DFT results

We ran PBEsol on scheelite strontium tungstate (space group I41/a) and found that its C33 is 104.6 GPa, its C44 is 31.16 GPa, its VRH Poisson's ratio is 0.306, its isotropic aggregate VP is 4.219 km s⁻¹, its polycrystalline transverse sound velocity is 2.230 km s⁻¹ and its Debye temperature from elastic constants is 304.5 K.